Computed values

1. KI (001) surface (Fm3̄m, #225), 7.0 Å film: SCAN valence band maximum below the vacuum level 6.04 eV [expt.: KI (Fm-3m): ionisation energy 7.19 eV (photoelectric threshold)]
2. Si₃SnC₂ (P321, #150): r2SCAN meta-GGA hole effective mass (harmonic mean over directions) 0.316 m0, ω_max(Γ) of the simulation cell 839.3 cm^-1, energy relative to the composition-weighted average of SiSn and SiC in their P6̄m2 forms 239.6 meV/atom
3. HfMoP₂ (Imm2, #44): PET-MAD-S 1.6 (machine-learned potential) atomic volume 16.0 Å3/atom
4. OsRuB4 (Pmm2), (110) surface, 7.3 Å film: DFT (PBEsol) surface formation energy 2.39 J m-2
5. TaSiC₂ (112̄0) surface (R3m, #160), 4.8 Å film: DFT (PBE) mean nearest-neighbour (NN) spacing 1.897 Å, slab thickness between the outermost nuclei 3.382 Å, separation of the closest pair of atoms 1.820 Å
6. rock-salt SnSb (110) surface, 4.3 Å film: MACE-MPA-0 (machine-learned potential) surface formation energy 0.19 J m-2
7. WMoGe2Si2 (C2/m): DFT (PBE) a 8.698 Å, b-axis length 3.286 Å, c 6.572 Å, calculated density 9.178 g/cm³, mean nearest-neighbour (NN) spacing 2.652 Å, interaxial angle β in the conventional cell 112.0 °
8. Ti₂Nb₂CN₃ (I4/mmm, #139): DFT (PBEsol) a 4.330 Å, c 8.616 Å